| Crystal | Space group | System | observed | Functional | Calculated band gap [eV] |
|---|---|---|---|---|---|
| CdI$_{2}$ | No. 166 | 2D sheet, 3 monolayers | bulk CdI2 (phase not stated): band gap 3.1 eV (bulk) | r2SCAN+D3(BJ)-ATM | 2.80 |
| ordered SnS$_{1.5}$Se$_{0.5}$ | No. 12 | 2D sheet, 1 ML | - | HSE06+D3 | 1.90 |
| CBiO$_{3}$ | No. 166 | 2D sheet, 2 monolayers | - | r2SCAN+rVV10 | 2.59 |
| ordered Cs$_{0.5}$K$_{1.5}$In$_{3}$ | No. 107 | - | - | r2SCAN | 0.27 |
| ZrRuNiIn | F-43m | (110) surface, 9.0 Å film | - | PBEsol | 0.00 |
| Co$_{2}$CuSn$_{4}$ | No. 166 | - | - | r2SCAN+rVV10 | 0.00 |
| SrMg2AsP | Cmmm | - | - | HSE06 | 1.08 |
| TaMo$_{2}$CN$_{2}$ (11$\bar{2}$0) | No. 187 | 4.3 Å thick film | - | r2SCAN | 0.00 |